First-principles data

| Compound | Space group | Case | Functional | Result |
|---|---|---|---|---|
| trigonal Ag3LaSb2 | P-3m1, no. 164 | strained +2.25% in shear between [1-100] and [11-20] | r²SCAN | average nearest-neighbor distance 2.896 Å; smallest first-neighbour distance of lanthanum 3.239 Å; maximum first-shell bond length around lanthanum 3.286 Å |
| orthorhombic AlCu3Pt | Imm2, no. 44 | strained +1.12% in shear between [001] and [100] | r²SCAN | average nearest-neighbor distance 2.522 Å; smallest first-neighbour distance of aluminum 2.562 Å; maximum first-shell bond length around aluminum 2.875 Å |
| orthorhombic bismuth indate (BiInO3) | Pna21, no. 33 | uniaxially strained by +1.6% along [010], zero transverse strain | r²SCAN | average nearest-neighbor distance 2.167 Å; smallest first-neighbour distance of oxygen 2.145 Å; maximum first-shell bond length around oxygen 2.524 Å |
| trigonal In2AlN2P | P3m1, no. 156 | strained +1.12% in shear between [11-20] and [1-100] | r²SCAN | average nearest-neighbor distance 2.100 Å; smallest first-neighbour distance of aluminum 1.860 Å; maximum first-shell bond length around aluminum 2.131 Å |